{"formula": "non-crystalline In-Ga oxide of metal composition In:Ga = 3:1", "case": "O atom (bonded to 3 In and 1 Ga; to 2 In and 1 Ga without the defect; 3.43 Å from the defect) at interstitial H (charge -1; as a hydroxyl; nearest metals In at 2.6 Å, In at 2.6 Å, In at 3.0 Å, In at 3.0 Å and Ga at 3.2 Å)", "xc": "DFT-r2SCAN", "remark": "not checked against measurements; a learned potential made the glass; it may ionize in a larger cell; metals trap two of the electrons, and in HSE06 such forms are almost never as stable as charge +1; includes a lasting rearrangement of the glass; without the cell's charged background, about 0.2 eV higher per unit of positive charge; with the core hole its sign may differ", "initial-state O 1s binding-energy shift (relative to its element's mean in the defect-free film) [eV]": 0.62, "initial-state O 1s binding-energy shift (relative to the same atom without the defect) [eV]": 0.42}